Simulation summary

Within r2SCAN+rVV10, the reaction Si2Cl6 → Si(SiCl3)Cl2* + Cl* at a full inhibitor layer of aniline (bound by aniline → C6H6N* + ½ H2; 2.7 per nm²), less one molecule per cell, on clean W(110) (1.48 nm² cell) (remark: not checked against measurements; other bonds change too) is found to have a transition-state energy (relative to the separated reactants) of -3.32 eV, a shift of the transition-state energy by the inhibitor (inhibited less uninhibited surface, each at its best site) of -2.58 eV and a reaction energy (from the separated reactants to the adsorbed products) of -3.36 eV.

Within HSE06-D3(BJ)//r2SCAN+rVV10, the reaction Ru(tmm)(CO)3 → C7H5O3Ru* + H* (by C-H scission; Ru(tmm)(CO)3 = tricarbonyl(trimethylenemethane)ruthenium) at a full inhibitor layer of ethanol (bound by EtOH + OH* → C2H5O* + H2O; 5.7 per nm²) on wurtzite CoO(0001) with 5.7 bridging OH per nm² (a model of native cobalt oxide) (1.40 nm² cell) (remark: not checked against measurements; an unconfirmed saddle; the inhibitors move aside, over an unknown barrier) is found to have a transition-state energy (relative to the separated reactants) of 2.48 eV, an activation barrier (from the adsorbed state) of 2.85 eV and a shift of the transition-state energy by the inhibitor (inhibited less uninhibited surface, each at its best site) of 2.22 eV.

Within optB88-vdW//r2SCAN+rVV10, the reaction SiMe2(nOct)(NMe2) → SiMe2(nOct)* + NMe2* (SiMe2(nOct)(NMe2) = (dimethylamino)dimethyl(octyl)silane) on amorphous HfO2 with 6.7 OH per nm² (2.39 nm² cell) (remark: r2SCAN+rVV10 missed its lab check on barriers; one patch of a glass that a learned potential made) is found to have a transition-state energy (relative to the separated reactants) of -0.52 eV.

Within r2SCAN+rVV10, the reaction Ru(tmm)(CO)3 → C7H5O3Ru* + H* (by C-H scission; Ru(tmm)(CO)3 = tricarbonyl(trimethylenemethane)ruthenium) at a full inhibitor layer of butanoic acid (bound by nPrCOOH → C4H7O2* + ½ H2; 6.3 per nm²) on clean Ru(0001) (1.57 nm² cell) (remark: not checked against measurements; from a constrained structure, not a true saddle; the inhibitors move aside, over an unknown barrier) is found to have a transition-state energy (relative to the separated reactants) of 6.89 eV, an activation barrier (from the adsorbed state) of 7.24 eV and a shift of the transition-state energy by the inhibitor (inhibited less uninhibited surface, each at its best site) of 10.52 eV.

The reaction O-H* + CoCp(CO)2 → O-Co(CO)2* + CpH (CoCp(CO)2 = dicarbonyl(cyclopentadienyl)cobalt) at a full inhibitor layer of acetic acid (bound by AcOH + OH* → C2H3O2* + H2O; 3.4 per nm²) on amorphous SiO₂ surface with an OH density of 4.1 nm⁻² (1.45 nm² cell) was studied in HSE06-D3(BJ)//r2SCAN+rVV10 (remark: not checked against measurements; from a constrained structure, not a true saddle; one patch of a glass that a learned potential made; the slab has a lower form), where its transition-state energy (relative to the separated reactants) equals 2.48 eV, its activation barrier (from the adsorbed state) equals 3.15 eV and its shift of the transition-state energy by the inhibitor (inhibited less uninhibited surface, each at its best site) equals 1.44 eV.

Within optB88-vdW//r2SCAN+rVV10, the reaction MoCl5 → MoCl5* (between the inhibitors) at a full inhibitor layer of butanal (bound by butanal → C4H7O* + ½ H2; 6.1 per nm²), less one molecule per cell, on clean Co(0001) (1.47 nm² cell) (remark: not checked against measurements; the inhibitors move aside, over an unknown barrier; the reference layer relaxed to a lower form; the top may be a constrained point on the way into the layer) is found to have a transition-state energy (relative to the separated reactants) of -0.77 eV.

Within rev-vdW-DF2//r2SCAN+rVV10, the reaction O-[C3H9Si]* + Ru(EtCp)2 → O-Ru(EtCp)* + [C3H9Si]EtCp (Ru(EtCp)2 = bis(ethylcyclopentadienyl)ruthenium) at a full inhibitor layer of (dimethylamino)trimethylsilane (bound by SiMe3(NMe2) + H* → SiC3H9* + C2H7N; 2.5 per nm²), less one molecule per cell, on a-Si₂N₂O with mixed termination (1.7 NH₂ + 3.4 OH + 3.4 NH per nm²) (1.18 nm² cell) (remark: not checked against measurements; a higher saddle may lie on the way; from a constrained structure, not a true saddle; its edge-sharing tetrahedra may be unusually reactive; one patch of a glass that a learned potential made; the slab has a lower form) is found to have a transition-state energy (relative to the separated reactants) of 3.36 eV and an activation barrier (from the adsorbed state) of 4.00 eV.

The reaction MoCl5 → MoCl4* + Cl* at a full inhibitor layer of aniline (bound by aniline + OH* → C6H6N* + H2O; 3.8 per nm²), less one molecule per cell, on model Ru native oxide: disordered RuO₂ overlayer on Ru(0001), 3.8 OH per nm² (1.57 nm² cell) was studied in rev-vdW-DF2//r2SCAN+rVV10 (remark: not checked against measurements; from a constrained structure, not a true saddle; its electronic state is in doubt; one patch of a glass that a learned potential made), where its transition-state energy (relative to the separated reactants) equals -1.92 eV and its shift of the transition-state energy by the inhibitor (inhibited less uninhibited surface, each at its best site) equals -0.17 eV.